{"formula": "cycloocta-1,5-diene on Ir(100)", "case": "cod: 1,5-cyclooctadiene", "xc": "r2SCAN+rVV10//rev-vdW-DF2", "remark": "the same calculation in rev-vdW-DF2 missed its lab check", "adsorption energy (negative if bound) [eV]": -3.30, "formation energy (against CH4(g) and H2(g)) [eV]": 5.91}
{"formula": "Cl-precovered Mo(110) (8.9 Cl per nm²) with adsorbed N₂", "case": "1.12 nm² cell", "xc": "RPBE//rev-vdW-DF2", "remark": "the same calculation in rev-vdW-DF2 missed its lab check on clean surfaces", "adsorption energy (negative if bound) [eV]": 0.06}
{"formula": "GaMe3 adsorbed on chlorinated α-Al2O3(0001), with 5.1 terminal Cl and 5.1 bridging OH per nm²", "case": "coverage 0.73 per nm², intact", "xc": "r2SCAN+rVV10", "remark": "not checked against measurements", "adsorption energy (negative if bound) [eV]": -0.46}
{"formula": "SiMe3Cl adsorbed on bare zinc-blende ZnS(110)", "case": "coverage 0.82 per nm², intact", "xc": "r2SCAN+rVV10", "remark": "this method missed its lab check", "adsorption energy (negative if bound) [eV]": -0.69}
{"formula": "ClF₃ on GaN(0001) with 75% of top Ga sites capped by NH₂ and 25% by NH₃", "case": "coverage 0.95 per nm², intact", "xc": "ωB97M-V//r2SCAN+rVV10", "remark": "not checked against measurements; the slab has an unscreened polarization field; at best metastable, as a reacted form is lower in r2SCAN+rVV10", "adsorption energy (negative if bound) [eV]": -0.41}
{"formula": "SiHCl₃ on hydroxylated rutile SnO₂ (110) with 4.7 on-top OH and 4.7 bridging OH groups per nm²", "case": "coverage 0.78 per nm², intact", "xc": "RPBE-D3//r2SCAN+rVV10", "remark": "not checked against measurements; depends on the slab's thickness", "adsorption energy (negative if bound) [eV]": -0.42}
{"formula": "Si(100)-(2×1) with one Br on each dimer atom and adsorbed CH₄", "case": "coverage 0.85 per nm², intact", "xc": "r2SCAN+rVV10", "remark": "not checked against measurements", "adsorption energy (negative if bound) [eV]": -0.13}
{"formula": "BCl₃ adsorbed on bare W-terminated WC(0001)", "case": "coverage 1.14 per nm², intact", "xc": "vdW-DF2", "remark": "the same calculation in r2SCAN+rVV10 missed its lab check; at best metastable, as a reacted form is lower in r2SCAN+rVV10", "adsorption energy (negative if bound) [eV]": -1.16}
{"formula": "Ta(NtBu)(NEt2)3 adsorbed on bare In0.5Ga0.5As(110)", "case": "coverage 0.51 per nm², intact", "xc": "r2SCAN+rVV10", "remark": "this method missed its lab check; the alloy is an ordered stand-in", "adsorption energy (negative if bound) [eV]": -1.53}
{"formula": "hexafluorobutadiene adsorbed on bare GaAs(110)", "case": "coverage 0.74 per nm², intact", "xc": "ωB97M-V//r2SCAN+rVV10", "remark": "the same calculation in r2SCAN+rVV10 missed its lab check", "adsorption energy (negative if bound) [eV]": -1.23}
{"formula": "HNMe2 adsorbed on hydroxylated tetragonal SrTiO3(001), SrO-ended, with 3.3 OH that bridge two Sr and 3.3 lattice OH per nm²", "case": "coverage 0.83 per nm², intact", "xc": "HSE06-D3//r2SCAN+rVV10", "remark": "not checked against measurements; the real surface's reconstruction is left out; the surface is metastable, as it has a lower form", "adsorption energy (negative if bound) [eV]": -0.92}
{"formula": "MeOH adsorbed on bare amorphous HfO2", "case": "coverage 0.84 per nm², intact", "xc": "rev-vdW-DF2//r2SCAN+rVV10", "remark": "not checked against measurements; one small patch, and a learned potential made the glass; at best metastable, as a reacted form is lower in r2SCAN+rVV10", "adsorption energy (negative if bound) [eV]": -1.66}